{"compound": "Sr3GeN3", "space_group": "R-3", "system": "substitutional Sn on the Ge site (Sn_{Ge}), sublattice concentration 1/6", "method": "HSE06 hybrid DFT", "remark": "doubtful", "calculated largest spacing between adjacent energy levels near the Fermi level [eV]": 0.861}
{"compound": "ZnMg2S2Se", "space_group": "Cmc21", "system": "substitutional Ga on the Zn site (Ga_{Zn}), sublattice concentration 1/8", "method": "HSE06 hybrid DFT", "calculated largest spacing between adjacent energy levels near the Fermi level [eV]": 2.665, "calculated HOMO-LUMO gap [eV]": 0.480, "total magnetic moment per cell [Bohr magnetons]": 1, "max. atomic spin moment m_s [Bohr magnetons]": 0.274}
{"compound": "In7P5Sb2", "space_group": "Cm", "system": "Ga substituting for In (site 6 of 7), 1 in 21", "method": "HISS", "calculated largest spacing between adjacent energy levels near the Fermi level [eV]": 0.384, "calculated HOMO-LUMO gap [eV]": 0.384}
{"compound": "Ga5AlNP5", "space_group": "Pm", "system": "In substituting for Ga (site 4 of 5), 1 in 10", "method": "DD-PBE0", "calculated largest spacing between adjacent energy levels near the Fermi level [eV]": 0.832, "calculated HOMO-LUMO gap [eV]": 0.832}
{"compound": "MnGa2S2Se2", "space_group": "P1", "system": "neutral Se-on-S antisite (site 1 of 2), 35-atom cell", "method": "r2SCAN meta-GGA", "calculated largest spacing between adjacent energy levels near the Fermi level [eV]": 1.779, "calculated HOMO-LUMO gap [eV]": 1.779}
{"compound": "La2MgBaO5", "space_group": "Immm", "method": "HSE06 hybrid DFT", "calculated largest spacing between adjacent energy levels near the Fermi level [eV]": 4.049, "calculated HOMO-LUMO gap [eV]": 4.049}
{"compound": "Ga2SiSe", "space_group": "I-42d", "method": "HSE06 hybrid DFT", "calculated largest spacing between adjacent energy levels near the Fermi level [eV]": 1.818, "calculated HOMO-LUMO gap [eV]": 1.818}
{"compound": "SnScMgN3", "space_group": "Cc", "system": "substitutional P on the N site (P_{N}) (next to 1 Mg, 2 Sc and 1 Sn), sublattice concentration 1/24", "method": "BEEF-vdW", "calculated largest spacing between adjacent energy levels near the Fermi level [eV]": 2.043, "calculated HOMO-LUMO gap [eV]": 2.043}
{"compound": "ordered Mg0.4Cd0.6S", "space_group": "R3m", "system": "substitutional Li on the Mg site (Li_{Mg}) (site 1 of 2), sublattice concentration 1/8", "method": "DFT (PBEsol)", "calculated largest spacing between adjacent energy levels near the Fermi level [eV]": 1.652, "calculated HOMO-LUMO gap [eV]": 0.000}
{"compound": "Pb2Sn2S3Se", "space_group": "R-3m", "system": "Bi substituting for Pb, 1 in 8", "method": "r2SCAN+rVV10", "calculated largest spacing between adjacent energy levels near the Fermi level [eV]": 0.204, "calculated HOMO-LUMO gap [eV]": 0.000}
{"compound": "SnSb2Te4", "space_group": "R-3m", "method": "HSE06 hybrid DFT", "calculated largest spacing between adjacent energy levels near the Fermi level [eV]": 0.517, "calculated HOMO-LUMO gap [eV]": 0.517}
{"compound": "thortveitite-type In2Ge2O7", "method": "GW (G0W0@r2SCAN)", "calculated largest spacing between adjacent energy levels near the Fermi level [eV]": 3.999, "calculated HOMO-LUMO gap [eV]": 3.999, "lab value": "band gap 4.43 eV"}
{"compound": "double perovskite WNiCa2O6", "method": "r2SCAN+rVV10", "calculated largest spacing between adjacent energy levels near the Fermi level [eV]": 2.189, "calculated HOMO-LUMO gap [eV]": 2.189}
{"compound": "ilmenite TiNiO3", "space_group": "R-3", "method": "HSE06 hybrid DFT", "remark": "not the ground state", "calculated largest spacing between adjacent energy levels near the Fermi level [eV]": 4.076, "calculated HOMO-LUMO gap [eV]": 4.076, "max. atomic spin moment m_s [Bohr magnetons]": 1.740, "lab value": "ordered moment 2.3 μB (for Ni, neutron diffraction)"}
{"compound": "ZrSnO3", "space_group": "R-3", "system": "neutral Zr self-interstitial (Zr_{i}), 40-atom simulation cell", "method": "optB86b-vdW", "remark": "doubtful", "calculated largest spacing between adjacent energy levels near the Fermi level [eV]": 0.731}
{"compound": "RbSbS2", "space_group": "P-1", "system": "substitutional N on the S site (N_{S}) (site 4 of 4), sublattice concentration 1/16", "method": "DFT (PBEsol)", "calculated largest spacing between adjacent energy levels near the Fermi level [eV]": 1.190, "calculated HOMO-LUMO gap [eV]": 0.227}
{"compound": "Ca5P3H", "space_group": "P63/mcm", "system": "neutral interstitial Ar (Ar_{i}), 36-atom simulation cell", "method": "PBE0", "calculated largest spacing between adjacent energy levels near the Fermi level [eV]": 2.196, "calculated HOMO-LUMO gap [eV]": 2.196}
{"compound": "HgSrAs2O7", "space_group": "P-1", "system": "substitutional Ag on the Hg site (Ag_{Hg}), sublattice concentration 1/4", "method": "HSE06 hybrid DFT", "remark": "doubtful", "calculated largest spacing between adjacent energy levels near the Fermi level [eV]": 2.168}
{"compound": "Tl2PbHfS4", "space_group": "C2/c", "method": "r2SCAN meta-GGA", "calculated largest spacing between adjacent energy levels near the Fermi level [eV]": 1.149, "calculated HOMO-LUMO gap [eV]": 1.149}
{"compound": "Zn3Be2S3Se2", "space_group": "R3m", "method": "DD-RSH-CAM", "calculated largest spacing between adjacent energy levels near the Fermi level [eV]": 3.805, "calculated HOMO-LUMO gap [eV]": 3.805}
{"compound": "Mg2SiO4", "space_group": "Fd-3m", "system": "Pt substituting for Si, 1 in 8", "method": "DFT (PBEsol)", "calculated largest spacing between adjacent energy levels near the Fermi level [eV]": 2.527, "calculated HOMO-LUMO gap [eV]": 0.000, "lab value": "undoped Mg2SiO4 (forsterite, Pnma): band gap 8.7 eV (300 K, normal-incidence specular reflectance)"}
{"compound": "CaMg6VO8", "space_group": "P4/mmm", "method": "BLYP", "calculated largest spacing between adjacent energy levels near the Fermi level [eV]": 2.022, "calculated HOMO-LUMO gap [eV]": 0.216}
{"compound": "Mg3BN3", "space_group": "P63/mmc", "method": "B3PW91", "calculated largest spacing between adjacent energy levels near the Fermi level [eV]": 2.973, "calculated HOMO-LUMO gap [eV]": 2.973}
{"compound": "LuO2", "space_group": "C2/m", "system": "substitutional Se on the O site (Se_{O}) (next to 1 O), sublattice concentration 1/16", "method": "HSEsol", "calculated largest spacing between adjacent energy levels near the Fermi level [eV]": 4.434, "calculated HOMO-LUMO gap [eV]": 4.434}